Computed values

* Cd4SeTe3 (I-42m): PBEsol mean electron mass 0.05 m_e
* orthorhombic Pb₂ZrTiO₆ (Pmm2, no. 25), under +2.25% shear between [100] and [001]: LDA (remark: doubtful) mean electron mass 0.87 m_e
* Mg3ZnGe2Si2N8 (P1): r2SCAN mean electron mass 0.30 m_e
* monoclinic GeSiN₂O (Cc, no. 9), +1.5% equibiaxial strain in (001): LDA mean electron mass 0.45 m_e